Computed values

compound & space group & system & functional & thermopower at 600 K for a doping level of 1e+18 cm⁻³ [μV/K] & thermopower at 600 K for a doping level of 1e+19 cm⁻³ [μV/K] & thermopower at 600 K for a doping level of 1e+20 cm⁻³ [μV/K] & thermopower at 600 K for a doping level of 1e+21 cm⁻³ [μV/K] \\
\hline
Sr$_{2}$ZnZrS$_{5}$ & Cmc2$_{1}$ & free carriers (electrons) & HSE06 + SOC & -578 & -381 & -187 & -38 \\